Computed values

## monoclinic Ag2MgSiS3Se (Cm, monoclinic)
r2SCAN results
volume: 22.5 Å³ per atom

## cubic PtAg3 (Pm-3m, cubic)
MACE-MPA-0 (machine-learned potential) results
volume: 17.2 Å³ per atom

## tetragonal Ti3NbW2Al2 (I4mm, tetragonal)
r2SCAN results
volume: 16.3 Å³ per atom

## tetragonal Zr8HfTiGa2 (I4/mmm, tetragonal)
PET-OMAD-S (machine-learned potential) results
volume: 20.5 Å³ per atom